Calculated properties

r2SCAN run on Ti3Zr4 (P63/m, no. 176) finished: hyperbolic bandwidth = 0.00 eV, average interband ε₂ between 800 and 2500 nm = 50
r2SCAN run on GdYO4H2 (Pm, no. 6) finished: gadolinium electric field gradient (Vzz) = -3.41 ×10²¹ V/m², Gd-site field-gradient asymmetry parameter = 0.59, magnitude of the Gd quadrupole coupling constant = 105 MHz, highest Gd NQR frequency = 55.2 MHz, yttrium electric field gradient (Vzz) = -2.09 ×10²¹ V/m², Y-site field-gradient asymmetry parameter = 0.63